| Compound | System | Method | Remark | Result |
|---|---|---|---|---|
| bond scission Si3H8* → SiH3SiH2SiH2* + H* on Ru/Si-terminated CsCl-structure RuSi(110) bearing 2.1 coadsorbed trimethylenemethane per nm² | 0.97 nm² cell, tmm: trimethylenemethane | rev-vdW-DF2 | - | Si–H distance in the transition state, breaking bond 2.12 Å; modulus of the imaginary harmonic frequency of the transition structure on a rigid slab 182 cm-1; net atomic Bader charges summed over the adsorbate in the transition state 0.15 e; ZPE correction to the forward barrier -0.04 eV |
| dissociation of adsorbed Si2H6 into SiH3SiH2* and H* on Si-terminated TaSi2(10-12) bearing 7.9 CH3 per nm² | in-plane cell area 1.53 nm² | rev-vdW-DF2 | the layer has a lower arrangement that the search missed; the layer rearranges into a higher form than its reference, and a lower one may exist; the barrier may be too low, as DFT didn't follow the whole path | Si–H distance in the transition state, breaking bond 2.08 Å; modulus of the imaginary harmonic frequency of the transition structure on a rigid slab 116 cm-1; net atomic Bader charges summed over the adsorbate in the transition state -0.75 e; ZPE correction to the forward barrier -0.06 eV |
| reaction of adsorbed Si3H8 with adsorbed F to give adsorbed SiH3SiH2SiH2 and HF on the Si-terminated hexagonal MoSi2(10-11) surface | - | rev-vdW-DF2 | the surface itself rearranges | Si–H distance in the transition state, breaking bond 1.77 Å; H–F distance in the transition state, forming bond 1.28 Å; modulus of the imaginary harmonic frequency of the transition structure on a rigid slab 883 cm-1; net atomic Bader charges summed over the adsorbate in the transition state -0.49 e; ZPE correction to the forward barrier -0.10 eV |
| the reaction Si3H8* + Cl* → SiH3SiH2SiH2* + HCl* on Si-terminated IrSi(011) (axes b < a < c) precovered with 7.6 Cl per nm² | 1.57 nm² cell | rev-vdW-DF2 | the layer rearranges into a higher form than its reference, and a lower one may exist | Si–H distance in the transition state, breaking bond 1.76 Å; H–Cl distance in the transition state, forming bond 1.66 Å; modulus of the imaginary harmonic frequency of the transition structure on a rigid slab 715 cm-1; net atomic Bader charges summed over the adsorbate in the transition state -0.09 e; ZPE correction to the forward barrier -0.07 eV |
| SiH(CH3)3* → Si(CH3)3* + H* step on the (111) facet of Ir precovered with 1.9 hfac per nm² | 1.61 nm² cell, hfac: hexafluoroacetylacetonate | rev-vdW-DF2 | - | Si–H distance in the transition state, breaking bond 1.71 Å; modulus of the imaginary harmonic frequency of the transition structure on a rigid slab 19 cm-1; net atomic Bader charges summed over the adsorbate in the transition state 0.37 e; ZPE correction to the forward barrier 0.01 eV |
| SiH2CH3(ads) → SiHCH3(ads) + H(ads) on C54-TiSi2(131) (Si/Ti termination, a < b < c) | - | rev-vdW-DF2 | - | Si–H distance in the transition state, breaking bond 2.22 Å; modulus of the imaginary harmonic frequency of the transition structure on a rigid slab 591 cm-1; net atomic Bader charges summed over the adsorbate in the transition state -0.59 e; ZPE correction to the forward barrier -0.08 eV |
| splitting of surface-bound SiHI2 into adsorbed SiI2 and one hydrogen adatom on the silicon-terminated (110) face of Mo3Si precovered with 5.9 oxygen atoms per square nanometer | in-plane cell area 1.35 nm² | rev-vdW-DF2 | - | Si–H distance in the transition state, breaking bond 3.24 Å; modulus of the imaginary harmonic frequency of the transition structure on a rigid slab 494 cm-1; net atomic Bader charges summed over the adsorbate in the transition state -0.80 e; ZPE correction to the forward barrier -0.05 eV |
| the reaction SiH3N(CH3)2* → SiH2N(CH3)2* + H* on Co/Si-terminated CoSi2(110) | - | rev-vdW-DF2 | it probably has a faster way to split; DFT didn't follow the whole path | Si–H distance in the transition state, breaking bond 1.52 Å; modulus of the imaginary harmonic frequency of the transition structure on a rigid slab 37 cm-1; net atomic Bader charges summed over the adsorbate in the transition state 0.06 e; ZPE correction to the forward barrier -0.02 eV |
| decomposition of Si3H8* to SiH3SiH2SiH2* + H* over Co/Si-terminated CoSi(100) in the presence of coadsorbed CH2CHCH2 (3.4 nm⁻²) | in-plane cell area 1.17 nm² | rev-vdW-DF2 | the layer rearranges into a higher form than its reference, and a lower one may exist | Si–H distance in the transition state, breaking bond 2.30 Å; modulus of the imaginary harmonic frequency of the transition structure on a rigid slab 403 cm-1; net atomic Bader charges summed over the adsorbate in the transition state -0.13 e; ZPE correction to the forward barrier -0.06 eV |
| surface reaction SiH2I2* → SiHI2* + H* over PtSi(011), Si-terminated, axes b < a < c, with a preadsorbed Cl density of 6.3 per nm² | in-plane cell area 1.58 nm² | rev-vdW-DF2 | the surface itself rearranges | Si–H distance in the transition state, breaking bond 1.77 Å; modulus of the imaginary harmonic frequency of the transition structure on a rigid slab 34 cm-1; net atomic Bader charges summed over the adsorbate in the transition state 0.33 e; ZPE correction to the forward barrier -0.06 eV |
| the reaction SiH4* → SiH3* + H* on Si-terminated HfSi(210) (axes b < c < a) | - | rev-vdW-DF2 | - | Si–H distance in the transition state, breaking bond 1.89 Å; modulus of the imaginary harmonic frequency of the transition structure on a rigid slab 439 cm-1; net atomic Bader charges summed over the adsorbate in the transition state -0.77 e; ZPE correction to the forward barrier -0.08 eV |
| SiH3CH3* dissociation to SiH2CH3* + H* over Si-precovered, Si-terminated NbSi2(10-12) (13.7 adatoms/nm²) | in-plane cell area 1.53 nm² | rev-vdW-DF2 | the layer has a lower arrangement that the search missed | Si–H distance in the transition state, breaking bond 1.79 Å; modulus of the imaginary harmonic frequency of the transition structure on a rigid slab 239 cm-1; net atomic Bader charges summed over the adsorbate in the transition state -0.22 e; ZPE correction to the forward barrier -0.06 eV |
| elementary step SiH(CH3)3* → Si(CH3)3* + H* on N(CH3)2-covered Mo(110) with 4.5 preadsorbed N(CH3)2 per nm² | in-plane cell area 1.12 nm² | rev-vdW-DF2 | the layer rearranges into a higher form than its reference, and a lower one may exist | Si–H distance in the transition state, breaking bond 1.87 Å; modulus of the imaginary harmonic frequency of the transition structure on a rigid slab 439 cm-1; net atomic Bader charges summed over the adsorbate in the transition state -0.34 e; ZPE correction to the forward barrier -0.03 eV |
| the reaction SiH3Cl* → SiH2Cl* + H* on Ni/Si-terminated NiSi(111) precovered with 1.9 dmap per nm² | 1.54 nm² cell, dmap: 1-dimethylamino-2-propoxide | rev-vdW-DF2 | the layer has a lower arrangement that the search missed | Si–H distance in the transition state, breaking bond 1.90 Å; modulus of the imaginary harmonic frequency of the transition structure on a rigid slab 104 cm-1; net atomic Bader charges summed over the adsorbate in the transition state -0.36 e; ZPE correction to the forward barrier -0.06 eV |